Simulation summary

Calculations on gaseous AlMe2(OH2) (name: aquadimethylaluminium) with ωB97X-D3(BJ) yield an Al–C distance (center to ligand) of 1.984 angstrom, a r(Al-O) of 2.089 angstrom, an angle subtended at Al by two C atoms of 118 degrees, a smallest angle subtended at aluminum by its carbon and oxygen neighbours of 94 degrees and a maximum C–Al–O valence angle of 100 degrees.

Calculations on gaseous AlMe3(PH3) (name: trimethyl(phosphine)aluminium) with ωB97X-D3(BJ) yield an Al–C distance (center to ligand) of 1.973 angstrom, a r(Al-P) of 2.557 angstrom, an angle subtended at Al by two C atoms of 118 degrees and a θ(C–Al–P) of 98 degrees.

With ωB97X-D3(BJ), we obtain for an intermediate of the gas-phase ligand exchange NiCp2 + Al(CH3)3 → Ni(CH3)Cp + Al(CH3)2Cp (S = 1, with both the original and the newly formed bonds) a separation of the aluminum and carbon atoms between which the reaction forms a bond of 2.17 angstrom and an Al-C Mayer bond order (bond formed by the reaction) of 0.73.

With ωB97X-D3(BJ), we obtain for vapor-phase SiF2 insertion into a bond of AlH(CH3)2 producing AlH(SiF2CH3)(CH3) a length of the reacting Al–C bond in the first reactant of 1.95 angstrom, a Mayer bond order of the reacting Al-C bond in the first reactant of 1.06 and an Al partial charge in the first reactant (Hirshfeld scheme) of 0.55 e.

With ωB97X-D3(BJ), we obtain for gaseous AlMe2Ph (name: dimethyl(phenyl)aluminium) an Al–C distance (center to ligand) of 1.954 angstrom, a minimum C-Al-C angle of 118 degrees and a maximum C-Al-C angle of 124 degrees.

With ωB97X-D3(BJ), we obtain for the reactant complex of the gas-phase ligand exchange Pt(CH2CHCH2)2 + Al(CH3)3 → Pt(CH2CHCH2)(CH3) + Al(CH2CHCH2)(CH3)2 (singlet) a separation of the aluminum and carbon atoms between which the reaction forms a bond of 3.29 angstrom and an Al-C Mayer bond order (bond formed by the reaction) of 0.03.

With ωB97X-D3(BJ), we obtain for gas-phase ligand exchange between Al(CH3)3 and BH3 to form AlH(CH3)2 and BH2CH3 a length of the reacting Al–C bond in the first reactant of 1.96 angstrom, a Mayer bond order of the reacting Al-C bond in the first reactant of 1.05, an Al partial charge in the first reactant (Hirshfeld scheme) of 0.59 e, a length of the boron–hydrogen bond that reacts in the second reactant of 1.20 angstrom, a B–H Mayer bond order in the second reactant (reacting bond) of 0.98 and a Hirshfeld charge on B in the second reactant of 0.18 e.

Calculations on the gas-phase ligand-exchange TS for SiH(CH3)3 + AlH3 → SiH2(CH3)2 + AlH2(CH3) (singlet PES) with ωB97X-D3(BJ) yield an Al-C distance (forming bond) of 2.05 angstrom and a Mayer bond order of the forming Al-C bond of 0.69.